Calculated properties

## Tb2OSeF2 [P63/m]
r2SCAN results
rms displacement of F along c at 298 K: 0.085 Å
√⟨u_⊥c²⟩ of F at 298 K: 0.089 Å

## LaZrF7 [P2_1]
r2SCAN results
rms vibrational amplitude of F in the a direction at 298 K: 0.162 Å
square root of the b-axis mean-square displacement of F at 298 K: 0.169 Å
rms displacement of F along c at 298 K: 0.137 Å

## Ca(PF6)F [P-1]
r2SCAN results
rms vibrational amplitude of F in the a direction at 298 K: 0.130 Å
square root of the b-axis mean-square displacement of F at 298 K: 0.146 Å
rms displacement of F along c at 298 K: 0.140 Å

## Sr3MgGe2O8 [C2/c]
r2SCAN results
rms vibrational amplitude of Sr in the a direction at 298 K: 0.126 Å
square root of the b-axis mean-square displacement of Sr at 298 K: 0.094 Å
rms displacement of Sr along c at 298 K: 0.090 Å
rms vibrational amplitude of Mg in the a direction at 298 K: 0.073 Å
square root of the b-axis mean-square displacement of Mg at 298 K: 0.080 Å
rms displacement of Mg along c at 298 K: 0.084 Å

## layered double perovskite Cs4Bi2MnCl12
r2SCAN+U+rVV10 results
rms displacement of Cl along c at 298 K: 0.185 Å
√⟨u_⊥c²⟩ of Cl at 298 K: 0.185 Å

## ordered Ga0.5Al0.5O [R-3m]
r2SCAN results
rms displacement of Ga along c at 298 K: 0.064 Å
√⟨u_⊥c²⟩ of Ga at 298 K: 0.093 Å
rms displacement of Al along c at 298 K: 0.059 Å
√⟨u_⊥c²⟩ of Al at 298 K: 0.052 Å
rms displacement of O along c at 298 K: 0.058 Å
√⟨u_⊥c²⟩ of O at 298 K: 0.059 Å

## silinaite (NaLiSi2O5·2H2O)
r2SCAN results
rms vibrational amplitude of H in the a direction at 298 K: 0.158 Å
square root of the b-axis mean-square displacement of H at 298 K: 0.192 Å
rms displacement of H along c at 298 K: 0.181 Å
rms vibrational amplitude of Si in the a direction at 298 K: 0.077 Å
square root of the b-axis mean-square displacement of Si at 298 K: 0.076 Å
rms displacement of Si along c at 298 K: 0.071 Å

## Sr4Cu2Fe3O8Se2 [I4/mmm]
r2SCAN results
rms displacement of O along c at 298 K: 0.108 Å
√⟨u_⊥c²⟩ of O at 298 K: 0.094 Å
rms displacement of Se along c at 298 K: 0.094 Å
√⟨u_⊥c²⟩ of Se at 298 K: 0.093 Å

## BaY2NiO5 [Immm]
r2SCAN+U results
rms vibrational amplitude of Ba in the a direction at 298 K: 0.109 Å
square root of the b-axis mean-square displacement of Ba at 298 K: 0.080 Å
rms displacement of Ba along c at 298 K: 0.085 Å
rms vibrational amplitude of Y in the a direction at 298 K: 0.066 Å
square root of the b-axis mean-square displacement of Y at 298 K: 0.062 Å
rms displacement of Y along c at 298 K: 0.058 Å

## MgTeO4 [Cmmm]
r2SCAN results
rms vibrational amplitude of O in the a direction at 298 K: 0.072 Å
square root of the b-axis mean-square displacement of O at 298 K: 0.086 Å
rms displacement of O along c at 298 K: 0.064 Å

## Y4N2Se2S [C2/m]
r2SCAN results
rms vibrational amplitude of Se in the a direction at 298 K: 0.082 Å
square root of the b-axis mean-square displacement of Se at 298 K: 0.077 Å
rms displacement of Se along c at 298 K: 0.089 Å
rms vibrational amplitude of S in the a direction at 298 K: 0.086 Å
square root of the b-axis mean-square displacement of S at 298 K: 0.075 Å
rms displacement of S along c at 298 K: 0.075 Å

## Rb3TlIn2O6 [C2/m]
r2SCAN results
rms vibrational amplitude of Rb in the a direction at 298 K: 0.101 Å
square root of the b-axis mean-square displacement of Rb at 298 K: 0.101 Å
rms displacement of Rb along c at 298 K: 0.102 Å
rms vibrational amplitude of Tl in the a direction at 298 K: 0.068 Å
square root of the b-axis mean-square displacement of Tl at 298 K: 0.068 Å
rms displacement of Tl along c at 298 K: 0.082 Å

## CoMnAlO4 [P4122]
r2SCAN+U results
rms displacement of Co along c at 298 K: 0.069 Å
√⟨u_⊥c²⟩ of Co at 298 K: 0.066 Å
rms displacement of Mn along c at 298 K: 0.066 Å
√⟨u_⊥c²⟩ of Mn at 298 K: 0.058 Å
rms displacement of Al along c at 298 K: 0.067 Å
√⟨u_⊥c²⟩ of Al at 298 K: 0.060 Å

## Mn3TiO8 [P6_3mc]
r2SCAN+U results
rms displacement of Mn along c at 298 K: 0.064 Å
√⟨u_⊥c²⟩ of Mn at 298 K: 0.053 Å
rms displacement of Ti along c at 298 K: 0.059 Å
√⟨u_⊥c²⟩ of Ti at 298 K: 0.066 Å
rms displacement of O along c at 298 K: 0.072 Å
√⟨u_⊥c²⟩ of O at 298 K: 0.066 Å

## Ba2SrCaSe4 [P2/m]
r2SCAN+rVV10 results
rms vibrational amplitude of Ca in the a direction at 298 K: 0.108 Å
square root of the b-axis mean-square displacement of Ca at 298 K: 0.109 Å
rms displacement of Ca along c at 298 K: 0.104 Å
rms vibrational amplitude of Se in the a direction at 298 K: 0.101 Å
square root of the b-axis mean-square displacement of Se at 298 K: 0.100 Å
rms displacement of Se along c at 298 K: 0.101 Å

## MgMn5O8 [I-4m2]
r2SCAN+U results
rms displacement of Mg along c at 298 K: 0.077 Å
√⟨u_⊥c²⟩ of Mg at 298 K: 0.074 Å
rms displacement of Mn along c at 298 K: 0.079 Å
√⟨u_⊥c²⟩ of Mn at 298 K: 0.066 Å
rms displacement of O along c at 298 K: 0.087 Å
√⟨u_⊥c²⟩ of O at 298 K: 0.073 Å

## MgZn2TeO6 [C2/c]
r2SCAN results
rms vibrational amplitude of Te in the a direction at 298 K: 0.068 Å
square root of the b-axis mean-square displacement of Te at 298 K: 0.063 Å
rms displacement of Te along c at 298 K: 0.072 Å
rms vibrational amplitude of O in the a direction at 298 K: 0.094 Å
square root of the b-axis mean-square displacement of O at 298 K: 0.088 Å
rms displacement of O along c at 298 K: 0.093 Å

## Ba2CaUO6 [P21/c]
r2SCAN results
rms vibrational amplitude of Ba in the a direction at 298 K: 0.090 Å
square root of the b-axis mean-square displacement of Ba at 298 K: 0.100 Å
rms displacement of Ba along c at 298 K: 0.094 Å
rms vibrational amplitude of Ca in the a direction at 298 K: 0.074 Å
square root of the b-axis mean-square displacement of Ca at 298 K: 0.074 Å
rms displacement of Ca along c at 298 K: 0.077 Å

## Cs2AgF4 [Cmce]
r2SCAN results
rms vibrational amplitude of F in the a direction at 298 K: 0.149 Å
square root of the b-axis mean-square displacement of F at 298 K: 0.165 Å
rms displacement of F along c at 298 K: 0.165 Å

## LaSbO4 [C2/c]
r2SCAN results
rms vibrational amplitude of O in the a direction at 298 K: 0.079 Å
square root of the b-axis mean-square displacement of O at 298 K: 0.081 Å
rms displacement of O along c at 298 K: 0.080 Å

## ordered ZrTe0.5S1.5 [C2/m]
r2SCAN+rVV10 results
rms vibrational amplitude of Zr in the a direction at 298 K: 0.119 Å
square root of the b-axis mean-square displacement of Zr at 298 K: 0.082 Å
rms displacement of Zr along c at 298 K: 0.085 Å
rms vibrational amplitude of Te in the a direction at 298 K: 0.099 Å
square root of the b-axis mean-square displacement of Te at 298 K: 0.093 Å
rms displacement of Te along c at 298 K: 0.100 Å

## Cs4Cu3F10 [C2]
r2SCAN results
rms vibrational amplitude of Cs in the a direction at 298 K: 0.133 Å
square root of the b-axis mean-square displacement of Cs at 298 K: 0.137 Å
rms displacement of Cs along c at 298 K: 0.145 Å
rms vibrational amplitude of Cu in the a direction at 298 K: 0.112 Å
square root of the b-axis mean-square displacement of Cu at 298 K: 0.114 Å
rms displacement of Cu along c at 298 K: 0.119 Å

## V2Fe3Ge2 [R3m]
r2SCAN results
rms displacement of V along c at 298 K: 0.059 Å
√⟨u_⊥c²⟩ of V at 298 K: 0.058 Å
rms displacement of Fe along c at 298 K: 0.055 Å
√⟨u_⊥c²⟩ of Fe at 298 K: 0.054 Å
rms displacement of Ge along c at 298 K: 0.060 Å
√⟨u_⊥c²⟩ of Ge at 298 K: 0.058 Å

## PtInF6 [P-1]
r2SCAN results
rms vibrational amplitude of F in the a direction at 298 K: 0.125 Å
square root of the b-axis mean-square displacement of F at 298 K: 0.133 Å
rms displacement of F along c at 298 K: 0.145 Å

## CdZnSeS [P3m1]
r2SCAN results
rms displacement of Cd along c at 298 K: 0.125 Å
√⟨u_⊥c²⟩ of Cd at 298 K: 0.129 Å
rms displacement of Zn along c at 298 K: 0.116 Å
√⟨u_⊥c²⟩ of Zn at 298 K: 0.119 Å
rms displacement of Se along c at 298 K: 0.104 Å
√⟨u_⊥c²⟩ of Se at 298 K: 0.102 Å

## kesterite Cu2ZnGeS4 [I-4]
r2SCAN results
rms displacement of Cu along c at 298 K: 0.117 Å
√⟨u_⊥c²⟩ of Cu at 298 K: 0.117 Å
rms displacement of Zn along c at 298 K: 0.102 Å
√⟨u_⊥c²⟩ of Zn at 298 K: 0.104 Å
rms displacement of Ge along c at 298 K: 0.082 Å
√⟨u_⊥c²⟩ of Ge at 298 K: 0.083 Å

## ordered MoTe1.5Se0.5 [P3m1]
r2SCAN+rVV10 results
rms displacement of Mo along c at 298 K: 0.070 Å
√⟨u_⊥c²⟩ of Mo at 298 K: 0.075 Å
rms displacement of Te along c at 298 K: 0.076 Å
√⟨u_⊥c²⟩ of Te at 298 K: 0.080 Å
rms displacement of Se along c at 298 K: 0.076 Å
√⟨u_⊥c²⟩ of Se at 298 K: 0.083 Å

## MgGa2I8 [C2/m]
r2SCAN+rVV10 results
rms vibrational amplitude of Mg in the a direction at 298 K: 0.168 Å
square root of the b-axis mean-square displacement of Mg at 298 K: 0.179 Å
rms displacement of Mg along c at 298 K: 0.153 Å
rms vibrational amplitude of Ga in the a direction at 298 K: 0.153 Å
square root of the b-axis mean-square displacement of Ga at 298 K: 0.179 Å
rms displacement of Ga along c at 298 K: 0.137 Å

## K2Li14Zr3O14 [Immm]
r2SCAN results
rms vibrational amplitude of K in the a direction at 298 K: 0.146 Å
square root of the b-axis mean-square displacement of K at 298 K: 0.181 Å
rms displacement of K along c at 298 K: 0.137 Å
rms vibrational amplitude of Li in the a direction at 298 K: 0.095 Å
square root of the b-axis mean-square displacement of Li at 298 K: 0.115 Å
rms displacement of Li along c at 298 K: 0.106 Å

## ordered Ba0.2Ca0.8Te [C2/m]
r2SCAN+rVV10 results
rms vibrational amplitude of Ba in the a direction at 298 K: 0.106 Å
square root of the b-axis mean-square displacement of Ba at 298 K: 0.103 Å
rms displacement of Ba along c at 298 K: 0.105 Å
rms vibrational amplitude of Ca in the a direction at 298 K: 0.112 Å
square root of the b-axis mean-square displacement of Ca at 298 K: 0.112 Å
rms displacement of Ca along c at 298 K: 0.112 Å

## CoNi4 [R-3m]
r2SCAN results
rms displacement of Co along c at 298 K: 0.065 Å
√⟨u_⊥c²⟩ of Co at 298 K: 0.068 Å
rms displacement of Ni along c at 298 K: 0.066 Å
√⟨u_⊥c²⟩ of Ni at 298 K: 0.066 Å

## pseudowollastonite-type SrSiO3
r2SCAN results
rms vibrational amplitude of Sr in the a direction at 298 K: 0.084 Å
square root of the b-axis mean-square displacement of Sr at 298 K: 0.085 Å
rms displacement of Sr along c at 298 K: 0.079 Å
rms vibrational amplitude of Si in the a direction at 298 K: 0.074 Å
square root of the b-axis mean-square displacement of Si at 298 K: 0.074 Å
rms displacement of Si along c at 298 K: 0.069 Å